Computed values

Formula  Space group  Case  Method  Remark  Result
(101̄0) NiPt₅ surface  No. 189  16.3 Å slab  PET-OMat-S (machine-learned potential)  -  surface energy γ 1.85 J/m²
(101̄0) FePdTe₂ surface  No. 164  10.3 Å slab  LDA  -  DOS near EF (about ±0.2 eV) 1.068 states/eV per atom; spin polarisation near the Fermi level -60.14 %; largest on-site spin moment 2.013 μ_B
(001) CrHf₂N₃ surface  No. 71  13.8 Å slab  r2SCAN  -  DOS near EF (about ±0.2 eV) 0.228 states/eV per atom; spin polarisation near the Fermi level 10.34 %; largest on-site spin moment 2.707 μ_B
rhombohedral perovskite NiLaO₃  -  -  r2SCAN+rVV10  -  DOS near EF (about ±0.4 eV) 0.117 states/eV per atom; spin polarisation near the Fermi level 90.92 %; largest on-site spin moment 1.008 μ_B
HfCo₂Si₂  No. 139  Si-site Au, sublattice concentration 1/10  r2SCAN+rVV10  -  DOS near EF (about ±0.4 eV) 0.503 states/eV per atom
UCaLiF₈  No. 82  F-site O (3-fold site), dopant: O, 6.25%  r2SCAN  -  calculated largest energy gap near the Fermi level 2.191 eV; calculated ε(lowest unoccupied) − ε(highest occupied) 0.837 eV
TiMo2Se6  P3m1  neutral Se vacancy (site 3 of 6), 36-atom cell  rVV10  -  DOS near EF (about ±0.4 eV) 0.319 states/eV per atom
Y3MnAl3Ge2  P-62m  (10-10) surface, 6.0 Å film  HISS  not the ground state  magnetic moment 0.45 μB per atom
Ge3Te4  R-3m  sheet, 2 layers  LDA (VWN)  doubtful  DOS near EF (about ±0.2 eV) 0.622 states/eV per atom
InRhF6  R-3  Ni substituting for Rh, 1 in 4  MS2  doubtful: it includes the strain energy of another functional's geometry  substitutional energy 0.03 eV
Ga₄Ti₂Sc  No. 139  neutral Ga-on-Sc antisite defect, 28-atom supercell  r2SCAN  -  mean outward NN displacement Δr around the defect 0.043 Å; largest host-atom relaxation distance 0.163 Å
(110) AlNbC surface  No. 129  6.6 Å slab  r2SCAN  -  WF 3.84 eV
ordered Cd₀.₂Hg₀.₂Mg₀.₆Se  No. 8  -  HSE06  -  median optical transition energy 6.202 eV
SnSi4C5  Cm  neutral Sn interstitial, 30-atom cell  r2SCAN  -  largest host-atom relaxation distance 1.152 Å
AuBa₂O₂Br  No. 166  -  PBEsol  -  V/N 26.2 Å³ per atom
Lu₄Y₄C₃N  No. 12  -  HSE12s  -  DOS near EF (about ±0.4 eV) 0.453 states/eV per atom
Al₂Fe₇  No. 164  neutral missing Fe atom (next to 8 Fe), 36-atom supercell  PBEsol  doubtful: the result may have an error that comes from the set-up or the analysis  mean outward NN displacement Δr around the defect -0.093 Å
Ti3Fe8Pt  P3m1  neutral Ti-on-Fe antisite (site 3 of 4), 36-atom cell, from the pure elements  r2SCAN  doubtful  ΔEf 0.30 eV
CaSb₂F₁₂  No. 5  -  LDA  doubtful  harmonic mean of the directional hole effective masses 8.047 m_e
(010) B₂O₃-II surface  -  9.2 Å slab  PBEsol  -  valence band maximum below the vacuum level 7.91 eV
LiHAlPO5  P-1  neutral Al vacancy (site 2 of 2), 36-atom cell  r2SCAN+rVV10  -  net magnetic moment of the simulation cell (spin only) 3 μ_B
Hf3Ru4Ge  Pmmm  As substituting for Ge, 1 in 4  TM  doubtful: it includes the strain energy of another functional's geometry  substitutional energy 0.77 eV
TlSe-type In₀.₅Ga₀.₅Se  -  Ga-site Hg, sublattice concentration 1/8  r2SCAN+SOC  doubtful: it includes the strain energy of another functional's geometry  substitutional energy 1.77 eV
Co₃RuSi₈  No. 69  neutral Si-on-Co antisite defect (site 2 of 2), 24 atoms per supercell, pure elements as reference  r2SCAN  -  ΔEf 1.74 eV
GaCsP  No. 71  neutral interstitial H atom, 30-atom supercell  r2SCAN  -  DOS near EF (about ±0.4 eV) 0.164 states/eV per atom
SrTaNO2  I4cm  C substituting for N, 1 in 8  r2SCAN  -  a 5.593 Å; c-axis length 8.445 Å; average distance from the impurity site to its closest neighbour 1.916 Å; ΔV/V (per-atom volumes) 0.286 %
(101̄1) α-quartz GeO₂ surface  -  10.3 Å slab  PBEsol  -  valence band maximum below the vacuum level 7.60 eV
Ru3Ir2Ni  P3m1  -  r2SCAN+rVV10  doubtful: it includes the strain energy of another functional's geometry  E_f 0.05 eV atom⁻¹
Pt₃BSi₈P₆  No. 1  pair in the far arrangement  r2SCAN  -  pairwise interaction energy ΔE_int (positive = repulsive) 0.689 eV
RhHf₂  No. 227  -  HISS  -  DOS near EF (about ±0.4 eV) 0.630 states/eV per atom
MoCs₂OBr₅  No. 107  -  PET-OMat-S+D3(BJ) (machine-learned potential)  -  lowest optical-branch frequency at the BZ center (negative for an imaginary mode) 19.30 1/cm
(001) Ru₂Cr surface  No. 12  6.0 Å slab  r2SCAN  doubtful  WF 4.76 eV